DFT results

PbTe3 (space group P4/mmm) by r2SCAN+rVV10 → K0 49 GPa
IrPdPt (space group P3m1) by r²SCAN → K0 275 GPa
Al9Ir2Y (space group I41/amd) by r²SCAN → K0 127 GPa
BaMo2O8Tl2 (space group R-3m) by r²SCAN → K0 42 GPa
Al4GaZn2 (space group R-3m) by r²SCAN → K0 86 GPa
Ga4La2Pd3Zn (space group P-4m2) by r²SCAN → K0 101 GPa
Ca(SCN)2·4H2O (space group P3221) by r2SCAN+rVV10 → K0 24 GPa
A15 CoV3 by r²SCAN → K0 229 GPa